DFT results

We ran HSE on Nb4Au3 (P6/mmm) and found that its average DOS within approximately ±0.4 eV of the Fermi level is 0.774 states/eV per atom.

When AuRaSeF (P4/nmm) is calculated with r²SCAN, the mass per unit volume is 9.204 g/cm³, the average distance from each atom to its closest neighbor is 2.752 angstrom, the cell parameter a is 4.486 angstrom, the unit cell dimension c is 9.341 angstrom and the Se-site bond length averaged over the 4 nearest neighbours is 2.772 angstrom.

When BaPtCd (Cmcm) is calculated with r²SCAN, the cell parameter a is 4.752 angstrom, the b is 8.194 angstrom, the unit cell dimension c is 8.848 angstrom, the mass per unit volume is 8.575 g/cm³, the average distance from each atom to its closest neighbor is 2.994 angstrom and the average bond length from Cd to its 3 closest atoms is 2.738 angstrom.

We ran r²SCAN on TaPt5 intermetallic (C2/m) (+1.5% biaxial strain in the (001) plane) and found that its average DOS within approximately ±0.2 eV of the Fermi level is 0.627 states/eV per atom, its strain energy per atom is 7.244 meV atom⁻¹ and its average in-plane normal stress (+ tensile, − compressive) is 4.902 GPa.

When MnFeNiGa intermetallic (F-43m) is calculated with TM, the calculated bandgap is 0.00 eV.

When molybdenum aluminum gallium antimonide (Mo3AlGa2Sb3) (Fmm2) is calculated with r²SCAN, the frequency of the lowest Γ-point optical mode (negative values denote imaginary frequencies) is 108.7 cm^-1.

When Ta5Pt intermetallic (C2/m) (+0.75% biaxial strain in the (100) plane) is calculated with r²SCAN, the average DOS within approximately ±0.2 eV of the Fermi level is 0.618 states/eV per atom, the strain energy per atom is 1.812 meV atom⁻¹ and the average in-plane normal stress (+ tensile, − compressive) is 2.151 GPa.

When Zn2SrBaO2S2 (P3m1) is calculated with GGA-PBEsol, the elastic stiffness c13 is 45.25 GPa, the elastic stiffness c33 is 89.08 GPa, the elastic stiffness c44 is 31.00 GPa, the VRH Poisson's ratio is 0.309, the longitudinal sound velocity vl (polycrystalline) is 4.674 km s⁻¹ and the aggregate shear-wave velocity VS is 2.459 km s⁻¹.